Simulation summary

Q: What does r2SCAN+rVV10 give for Sc₃CNCl₂ (R3m, #160)?
A: The bulk modulus B_0 is 64 GPa.

Q: What does r2SCAN+rVV10 give for LaCuSiSe₄ (I-4, #82)?
A: The bulk modulus B_0 is 52 GPa.

Task: estimate the r2SCAN meta-GGA result for Os₃Ir₂Be₃B (osmium iridium beryllium boride) (Amm2, #38).
Answer: bulk modulus B_0 302 GPa

Q: What does r2SCAN+rVV10 give for Ba₂Ta₄Se₅S₃ (Cm, #8)?
A: The bulk modulus B_0 is 76 GPa.

Q: What does r2SCAN meta-GGA give for Sr₂Cu₃Au intermetallic (P6/mmm, #191)?
A: The bulk modulus B_0 is 55 GPa.

Q: What does r2SCAN+rVV10 give for CsNaSe (cesium sodium selenide) (P4/nmm, #129)?
A: The bulk modulus B_0 is 22 GPa.

Q: What does r2SCAN meta-GGA give for La₂PtAs (lanthanum platinum arsenide) (I4₁/amd, #141)?
A: The bulk modulus B_0 is 73 GPa.

Task: estimate the r2SCAN+rVV10 result for Y₂ScH₃Te₃ (P-6m2, #187).
Answer: bulk modulus B_0 77 GPa

Task: estimate the r2SCAN+rVV10 result for Ba2Ag17 (R-3m).
Answer: bulk modulus B_0 79 GPa

Task: estimate the r2SCAN meta-GGA result for Ba₃WB₂O₉ (P1, #1).
Answer: bulk modulus B_0 57 GPa

Task: estimate the r2SCAN meta-GGA result for ScIn₅ intermetallic (Fmmm, #69).
Answer: bulk modulus B_0 55 GPa

Task: estimate the r2SCAN+rVV10 result for BaIr₂As₂ (barium iridium arsenide) (P3₂21, #154).
Answer: bulk modulus B_0 118 GPa